Computed values

La2CoSnO6 (C2/m); r2SCAN+U; computed band gap 3.3 eV
AgIrO4 (P-1, #2); hybrid DFT (HSE06); computed band gap 0.8 eV
MgTi3S6 (P-3m1, #164); hybrid DFT (HSE06); computed band gap 0.7 eV
WO(AsO4) (C2/c); hybrid DFT (HSE06); computed band gap 1.1 eV
sodium hexafluoroarsenate (Fm-3m, #225); hybrid DFT (HSE06); computed band gap 8.1 eV
HfRuRhIn (F-43m); hybrid DFT (HSE06); computed band gap 0.0 eV
Sr2PdPt3Al4 (P-4m2, #115); DFT (r2SCAN); computed band gap 0.0 eV
PdPtCuSn (F-43m, #216); DFT (r2SCAN); computed band gap 0.0 eV
Ba2SrCaPt (P4/mmm, #123); DFT (r2SCAN); computed band gap 0.0 eV
CuC12N4H8Br2 (P-1, #2); hybrid DFT (HSE06); computed band gap 3.0 eV
Rb2SnS3 (C2/m); r2SCAN+rVV10; computed band gap 2.8 eV
copper sulfate (P-42c, #112); hybrid DFT (HSE06); computed band gap 3.2 eV
Sr2CuO2F2 (I4/mmm, #139); r2SCAN+U; computed band gap 1.3 eV
niobium tetrachloride (C2/m, #12); hybrid DFT (HSE06); computed band gap 2.0 eV
Ba2FeReO6 (I4/mmm, #139); hybrid DFT (HSE06); computed band gap 0.3 eV
SrScOsO6 (P312); hybrid DFT (HSE06); computed band gap 1.2 eV